the gas-phase protolysis Si(OCH3)4 + HCl → SiCl(OCH3)3 + CH3OH / ωB97X-D3(BJ) / reaction entropy at 298 K and 1 bar 19.5 J/(mol K) / zero-point contribution to the reaction enthalpy 9.5 kJ/mol
InAs (F-43m) with Tl replacing 1.56% of the In atoms (2.8×10²⁰ cm⁻³), periodic dopant array, charge state q = 0, cell fixed to the undoped r2SCAN+rVV10 lattice, no SOC / TASK on r2SCAN geometries (remark: not checked against measurements) / number of free carriers per dopant in the host's bands 0.00
the reaction MoCp(CO)2(NO)(g) + 1/9 NH3(g) → Mo(s) + 5/6 CpH(g) + 17/6 CO(g) + 5/9 N2(g) + 1/6 H2O(g) / r2SCAN+rVV10//rev-vdW-DF2 (remark: this method missed its lab check, putting depositions too far uphill) / electronic reaction energy 2.00 eV / reaction free energy with each gas at 1 bar (200 °C) -0.54 eV / reaction free energy with each gas at 1 bar (300 °C) -1.03 eV / reaction free energy with each gas at 1 bar (400 °C) -1.50 eV
monoclinic HfO₂, lanthanum-on-hafnium substitution complexed with a sulfur-on-oxygen substitution, charge -1, on the O site with 3 Hf at 2.04 to 2.14 Å, atom: S with 4 Hf at 2.40 to 3.21 Å, 9 O at 2.64 to 3.08 Å and 1 La at 2.76 Å, part of the defect / r2SCAN ΔSCF (remark: such values missed their lab check, which had only other elements) / core-level S 2p binding-energy shift (relative to S on O's site at charge 0) -0.31 eV / initial-state part of the S 2p shift (relative to S on O's site at charge 0) -0.27 eV / final-state (screening) part of the S 2p shift (relative to S on O's site at charge 0) -0.04 eV
a-SiO₂ (4.1 OH/nm²), etch step (*O)3SiF + HBr(g) → (*O)2SiBrF + *OH (HBr breaking the Si-O back bond), Si site, starting coordination 1 F (1.58 Å) + 3 O (1.60, 1.61, 1.63 Å), rupture of the 1.63 Å bond, lateral cell area 1.45 nm² / HSE06-D3(BJ)//r2SCAN+rVV10 with a ωB97M-V cluster correction (remark: r2SCAN+rVV10 missed its lab check on barriers; one patch of a glass that a learned potential made; one site of one small amorphous model; the reference surface relaxed to a lower form; the surface is metastable, as it has a lower form) / activation barrier (from the adsorbed state) 1.33 eV / transition-state energy (relative to the separated reactants) 1.01 eV / reverse barrier 1.60 eV / overall barrier (largest rise from any state to a later one) 1.33 eV
CH3 adsorbed on Si-terminated CoSi2(111) precovered with 5.4 Co per nm², 1.12 nm² cell / RPBE//rev-vdW-DF2 (remark: the same calculation in rev-vdW-DF2 missed its lab check on clean surfaces; the program warned about an electronic state) / adsorption energy (negative if bound) -1.61 eV / change in adsorption energy from the clean surface (positive if weaker) 0.28 eV
gaseous V(OH)4, name: tetrahydroxovanadium / binary-encounter-Bethe (BEB) theory on Hartree-Fock orbitals with an ωB97M-V threshold (remark: not checked against measurements; its ionization threshold is unsure) / total electron-impact ionization cross section at 10 eV 0.0520 Å² / total electron-impact ionization cross section at 12 eV 0.147 Å²
reaction Ni(CH2CHCH2)Cp(g) + (CH3)2NNH2(g) → Ni(s) + 8/3 CH3CHCH2(g) + 2 HCN(g) / CCSD(T) with measured sublimation enthalpies / reaction enthalpy at 298 K 0.30 eV